Simulation summary

Formula & Symmetry & Functional & Remark & Result \\
\hline
LaAlSe$_2$ (lanthanum aluminum selenide) & P2$_1$ & rMS-RPBEl & - & cell volume per atom 25 Å³ per atom \\
Nb-Ga compound Nb$_3$Ga & Pmmn & LDA (VWN) & - & DOS near E$_F$ (about ±0.2 eV) 0.840 states/eV per atom \\
Sc$_2$SiGeSe$_6$ & R3 & rVV10 & without LO-TO splitting & ω$_{max}$(Γ) 428 cm⁻¹ \\
BiTeI & C2/m & rVV10 & - & cell volume per atom 38 Å³ per atom \\